{"compound": "the gas-phase dissociative ionization e⁻ + AlH(OiPr) → AlH⁺ + OiPr + 2 e⁻", "method": "ωB97M-V//ωB97X-D3(BJ)", "remark": "not checked against measurements", "thermodynamic energy threshold E_thr at 0 K [eV]": 11.51}
{"compound": "N on O's site in amorphous In-Ga oxide (In:Ga = 1:2)", "system": "charge -1, as a nitride ion, with N bonded to Ga at 1.89 Å, Ga at 1.90 Å, Ga at 1.91 Å, In at 2.23 Å", "method": "r²SCAN", "remark": "a learned potential made the glass", "highest harmonic wavenumber of the defect with the host atoms frozen [cm^-1]": 676, "Bader charge on that N atom [e]": -1.62}
{"compound": "amorphous phase of In-Ga-Zn-O with 5:1:3 cation stoichiometry", "system": "O atom (bonded to 2 Ga and 2 Zn; 3.23 Å from the defect) at interstitial H (charge +1; as a hydroxyl; nearest metals Ga at 2.4 Å, Zn at 2.5 Å, Zn at 2.6 Å, Zn at 3.1 Å and Ga at 3.2 Å)", "method": "LAK on r²SCAN geometries", "remark": "such values missed their lab check; a learned potential made the glass; includes a lasting rearrangement of the glass", "¹⁷O quadrupole coupling constant (C_Q) [MHz]": 3.24}
{"compound": "Mn atom loss on electron ionization of gas-phase Mn(OAc) (giving rearranged OAc⁺ + 2e⁻)", "method": "r²SCAN-D4//ωB97X-D3(BJ)", "remark": "not checked against measurements", "thermodynamic energy threshold E_thr at 0 K [eV]": 11.94}
{"compound": "Zn and Sn co-doped wurtzite AlN (12.5% and 12.5% of cation sites, respectively)", "system": "stress-free, one quasi-random Al36Zn6Sn6N48 cell, single domain", "method": "GGA-PBEsol", "remark": "the same calculation in r2SCAN+rVV10 missed its lab check", "piezo coefficient d33 [pm/V]": 6.5, "piezo coefficient d31 [pm/V]": -2.8, "piezo coefficient d15 [pm/V]": -4.3, "d33,f (clamped film, along c) [pm/V]": 4.64}
{"compound": "fluorinated anatase TiO2(001), with 4.7 terminal F per nm²", "system": "etch step HCl(g) → Cl (on 1 Ti) + H (on 1 O) (HCl splitting its H-Cl bond, starting over Ti and O), 1.28 nm² cell", "method": "RPBE//r²SCAN+rVV10", "remark": "not checked against measurements", "initial-state adsorption energy E_ads (negative values indicate binding) [eV]": 0.40, "reaction energy ΔEr from the isolated reactants to the product [eV]": 0.25}
{"compound": "RuAl (ruthenium aluminide)", "space_group": "Pm-3m", "system": "F_i diffusion", "method": "PBEsol on rescaled r²SCAN geometries", "remark": "not checked against measurements", "migration energy for three-dimensional diffusion excluding zero-point energy [eV]": 0.09, "migration energy Em for three-dimensional diffusion including r2SCAN ZPE [eV]": 0.07}
{"compound": "TiAlN2", "space_group": "I4_1/amd", "system": "Zn interstitial (Zn_i), an ordered alloy", "method": "optB86b-vdW on r²SCAN geometries", "remark": "not checked against measurements", "impurity formation energy of Zn with μ_Zn = E_bulk(Zn) [eV]": 9.33}
{"compound": "Rh3In2S2 shandite", "system": "r2SCAN structure", "method": "r²SCAN + Boltzmann transport with a constant mean free path", "remark": "not checked against measurements", "relative resistivity change in a transverse magnetic field (orbital effect, averaged over three axes, B times mean free path of 100 T nm) [%]": 0.39, "relative resistivity change in a transverse magnetic field (orbital effect, averaged over three axes, B times mean free path of 1000 T nm) [%]": 16, "orbital LMR at B × MFP = 100 T nm (mean of three axes) [%]": 0.24, "orbital LMR at B × MFP = 1000 T nm (mean of three axes) [%]": 9.3}
{"compound": "aqueous Si(NHSiH3)(OSiH3)(OH)-OSiH3 + H3PO4 reaction (Si–O cleavage, silicon oxynitride cluster model)", "system": "3 further explicit waters, etchant at 1 mol/L, associative path", "method": "ωB97M-V/SMD//B3LYP-D4", "remark": "this method missed its lab check; in ωB97M-V/SMD it lies below a neighboring minimum, so is no barrier from that side", "Gibbs energy ΔG at 25 °C of transition state 2 (2 hydrogen transfers) referenced to infinitely separated reactants [kJ/mol]": 55.9}
{"compound": "La7Ni3", "space_group": "P6_3mc", "system": "r2SCAN structure", "method": "LAK", "product of bulk resistivity and electron mean free path for current along a, with constant mean free path [×10⁻¹⁶ Ω m²]": 37.6, "resistivity–mean free path product for transport along c, constant-λ approximation [×10⁻¹⁶ Ω m²]": 24.9, "ρ·λ (constant-MFP model, with ρ taken as 3/Tr σ) [×10⁻¹⁶ Ω m²]": 32.1}
{"compound": "cubic Y2O3", "space_group": "Ia-3", "system": "N on O's site next to a vacancy of O, charge -1", "method": "r²SCAN", "remark": "such values missed their lab check", "initial-state ΔEB(O 1s), defective minus perfect crystal, for a single atom 3.9 Å from the defect centre (lower signed value of 2 site types there) [eV]": -0.34, "initial-state O 1s core-level binding energy shift relative to the pristine crystal for an atom 3.9 Å from the defect center (higher value of 2 inequivalent site types at that distance) [eV]": -0.22, "initial-state ΔEB(O 1s), defective minus perfect crystal, for a single atom 4.4 Å from the defect centre (lower signed value of 2 site types there) [eV]": -0.32, "initial-state O 1s core-level binding energy shift relative to the pristine crystal for an atom 4.4 Å from the defect center (higher value of 2 inequivalent site types at that distance) [eV]": -0.24}
{"compound": "clean W(110) surface", "system": "reaction [C2H3O2]* + Ru(tmm)(CO)3 → [C2H3O2]Ru(tmm)(CO)2* + CO (Ru(tmm)(CO)3 = tricarbonyl(trimethylenemethane)ruthenium) at a full inhibitor layer of acetic acid (bound by AcOH → C2H3O2* + ½ H2; 7.4 per nm²), less one molecule per cell,, 1.48 nm² cell", "method": "r²SCAN+rVV10", "remark": "an unconfirmed saddle", "TS bond length of the reacting Ru–O pair [Å]": 2.71, "TS bond length of the reacting Ru–C pair [Å]": 2.63}
{"compound": "substitutional F on the O site in amorphous In-Ga-O (In:Ga = 1:1)", "system": "charge -1, as a fluoride ion, with two electrons trapped near it, with F bonded to Ga at 1.95 Å, In at 2.23 Å, Ga at 2.24 Å", "method": "r²SCAN", "remark": "a learned potential made the glass; in a larger cell the conduction band may take its electrons", "highest harmonic wavenumber of the defect with the host atoms frozen [cm^-1]": 400, "Bader charge on that F atom [e]": -0.81}
{"compound": "F-transfer step from adsorbed Mo(C2H5)F3 to the Mo(110) surface, Mo(C2H5)F3* → Mo(C2H5)F2* + F*", "method": "RPBE//rev-vdW-DF2", "remark": "the saddle has no imaginary mode on a rigid slab", "barrier height from the adsorbed reactant to the transition state [eV]": 0.36}
{"compound": "solid Zn(phen)(acac)2", "system": "molecular crystal, space group Pbcn, 4 formula units per primitive cell", "method": "rev-vdW-DF2", "mean r(Zn–O) [Å]": 2.087, "mean r(Zn–N) [Å]": 2.194, "nearest H–H distance between neighbouring molecules [Å]": 2.09, "closest approach of oxygen and hydrogen atoms in different molecules [Å]": 2.40, "closest approach of carbon and hydrogen atoms in different molecules [Å]": 2.77, "closest approach of zinc and carbon atoms in different molecules [Å]": 4.14}
{"compound": "cyclo[C(CH2CH3)CCHCHCH]* → cyclo[C(CHCH3)CCHCHCH]* + H* on Ru(10-15)", "method": "r²SCAN+rVV10//rev-vdW-DF2", "remark": "the same calculation in rev-vdW-DF2 missed its lab check", "barrier height from the adsorbed reactant to the transition state [eV]": 0.49}
{"compound": "Si(111):H with a single H on every topmost Si atom", "system": "surface Si atom (bonded to 3 Si, and to O of the adsorbate; level with the adsorbate-free surface's top heavy atom) beside reacted acetic acid (turned into C2H5O2 (with H from the slab, on Si)), coverage 0.87 per nm²", "method": "r²SCAN+rVV10", "remark": "other products may be lower", "lower end of the Si–Si bond-length range [Å]": 2.34, "longest Si-Si bond distance [Å]": 2.36, "surface–adsorbate Si–O bond length [Å]": 1.67}
{"compound": "amorphous phase of In-Ga-Zn-O with 2:1:1 cation stoichiometry", "system": "metal with a share of the trapped electrons at interstitial H (charge -1; with two electrons trapped on metals)", "method": "HSE06 ΔSCF on r²SCAN geometries", "remark": "not checked against measurements; a learned potential made the glass; some sites may ionize in a larger cell; some sites aren't minima in HSE06; most sites include a lasting rearrangement of the glass; most sites are probably less stable than at charge +1", "1-sigma scatter of the Ga 2p core-electron binding energy shift (ΔCEBE) across 5 sites where the atom concerned is gallium [eV]": 0.29}
{"compound": "dissociative electron capture by gaseous NbOBr3 to give NbBr3 + O⁻", "method": "B2GP-PLYP-D3(BJ)//ωB97X-D3(BJ)", "remark": "not checked against measurements", "thermodynamic energy threshold E_thr at 0 K [eV]": 6.41}
{"compound": "reaction WF2(NH2)(g) + e⁻ → WF2⁺(g) + NH2(g) + 2e⁻", "method": "ωB97M-V//ωB97X-D3(BJ)", "remark": "not checked against measurements; a ground state's spin is unsure", "thermodynamic energy threshold E_thr at 0 K [eV]": 12.48}
{"compound": "tetragonal (P42/nmc) HfO2 with Ce on 6.25% of the cation sites, with the dopants filling adjacent cation planes in turn, normal to the polar phase's c axis", "system": "stress-free, Hf30Ce2O64 cell", "method": "HSE06", "remark": "not checked against measurements", "one third of the trace of the optical dielectric tensor": 4.54}
{"compound": "amorphous phase of In-Ga-Zn-O with 2:2:1 cation stoichiometry", "system": "O atom (bonded to 1 In and 2 Ga at 1.82 to 2.31 Å), defect-free, quenched sample 2", "method": "r²SCAN", "remark": "such values missed their lab check; a learned potential made the glass; the sign means little, as η is near 1", "¹⁷O quadrupole coupling constant (C_Q) [MHz]": 3.66, "electric field gradient asymmetry parameter": 0.97}
{"compound": "α-cristobalite SiO2(101) with 4.9 Q³ silanols/nm²", "system": "surface O atom (bonded to H, and to Si of the adsorbate; accepting an H bond from O, donating an H bond to O; 0.9 Å above the adsorbate-free surface's top heavy atom) beside reacted SiH2 (turned into H3OSi (with OH from the slab, on Si)), coverage 0.61 per nm²", "method": "HSE06 ΔSCF on r²SCAN+rVV10 geometries", "remark": "its lab check passed, but had no case like this; other products may be lower", "O 1s BE (vs. E_vac of the adsorbate-free surface, one-point calibration to experiment) [eV]": 538.15, "O 1s binding energy shift relative to the substrate peak [eV]": 0.20}